DFT results

According to DFT-r2SCAN, aluminum incorporated on the yttrium sublattice in C-type Y2O3 (charge 0, on the Y site with 6 O at 2.25 to 2.33 Å) (remark: such values missed their lab check, which had only other elements) has an initial-state Y 3d core-level binding-energy shift relative to the perfect crystal, averaged over 2 atoms 3.5 Å from the defect center of -0.15 eV, an initial-state Y 3d core-level binding-energy shift relative to the perfect crystal, averaged over 2 atoms 3.6 Å from the defect center of 0.08 eV, an initial-state Y 3d core-level binding-energy shift relative to the perfect crystal, averaged over 2 atoms 3.7 Å from the defect center of -0.05 eV, an initial-state Y 3d core-level binding-energy shift relative to the perfect crystal, averaged over 3 atoms 3.8 Å from the defect center of 0.12 eV and an initial-state Y 3d core-level binding-energy shift relative to the perfect crystal, averaged over 2 atoms 3.9 Å from the defect center of 0.32 eV.